DFT results

bare (0001) surface of α-Al2O3, surface O atom (bonded to 5 Al; 2.2 Å below the adsorbate-free surface's top heavy atom) beside reacted ZnMe2 (split into CH3Zn (on O) and CH3 (on Al)), 0.73 nm⁻² coverage by r²SCAN+rVV10 (remark: other products may be lower) -> shortest bond length O-Al 1.87 Å, longest bond length O-Al 2.17 Å